| Formula | Symmetry | System | Theory | Wad on Zn(0001) (PBEsol) [J/m²] | Ratio of work of adhesion to work of cohesion for the interface with Zn(0001) (DFT-PBEsol) |
|---|---|---|---|---|---|
| titanium silicide (Ti3Si) | P42/n | partner: Zn(0001) | GGA-PBEsol | 3.08 | 3.19 |
| Cr | Pm-3n | partner: Zn(0001), face: (1 0 0) | GGA-PBEsol | 3.39 | 3.51 |